## HfAl4GeSb (space group P4/nmm)
DFT (r2SCAN) results
magnetic moment per atom: 0.0 μB per atom

## BiVO₃ (space group P2₁/c, no. 14)
r²SCAN+U results
ρ: 8.51 g cm⁻³
decomposition energy ΔE_d (compound minus competing phases): 57 meV/atom

## CoRu (space group P63/mmc)
DFT (r2SCAN) results
magnetic moment per atom: 0.0 μB per atom

## SrRuO3(O2) (space group C2/m)
DFT (r2SCAN) results
formation energy: -1.5 eV atom⁻¹

## Cu3AsP (space group P42/nmc)
r²SCAN+rVV10 results
average volume per atom: 16 Å^3/atom

## Cr₂NbO₆ (space group P2₁, no. 4)
r²SCAN+U results
average volume per atom: 11 Å^3/atom

## Ba₂CuZrN₃ (space group P2₁/c, no. 14)
r²SCAN+rVV10 results
ρ: 5.64 g cm⁻³
decomposition energy ΔE_d (compound minus competing phases): 58 meV/atom
E_coh per atom: 5.21 eV atom⁻¹

## Sr₃YFeN₄ (space group P2₁/m, no. 11)
DFT (r2SCAN) results
theoretical VBM–CBM gap: 0.0 eV

## Co₃ZnGa₃ (space group Pmmm, no. 47)
DFT (r2SCAN) results
formation energy: -0.2 eV atom⁻¹

## CuGa3O5 (space group P4/nmm)
DFT (r2SCAN) results
formation energy: -1.5 eV atom⁻¹

## GdZrO₄ (space group P1, no. 1)
DFT (r2SCAN) results
remark: the magnetic order is undecided
largest atomic magnetic moment: 6.88 Bohr magnetons
magnetization: 0.19 T
FM stabilisation energy against the most favourable competing order: -3 meV per magnetic atom

## LiLa₃HfTiO₉ (space group P1, no. 1)
DFT (r2SCAN) results
average volume per atom: 13 Å^3/atom

## ScTiNbO6 (space group P-421m), no spin
DFT (r2SCAN) results
ρ: 4.58 g cm⁻³
E_coh per atom: 6.89 eV atom⁻¹

## CuVO₃ (space group R3c, no. 161)
r²SCAN+U+rVV10 results
shear modulus of elasticity: 41.8 GPa
elastic modulus: 115 GPa

## Fe3Ga2 (space group R-3m)
DFT (r2SCAN) results
average volume per atom: 14 Å^3/atom

## NdTiTe₃ (space group C2/m, no. 12)
HSE06+D3 results
remark: 4f levels left out
theoretical VBM–CBM gap: 0.0 eV